Crystal & Symmetry & Method & Elastic constant C44 [GPa] & Poisson's ratio (Hill average) & Longitudinal speed of sound in a polycrystal [km/s] & Transverse speed of sound in a polycrystal [km/s] & Elastic Debye temperature [K] \\
\hline
Fr4HgP2 & #166 & PET-MAD-S 1.6 (machine-learned potential) & 7.24 & 0.321 & 2.076 & 1.066 & 99.85 \\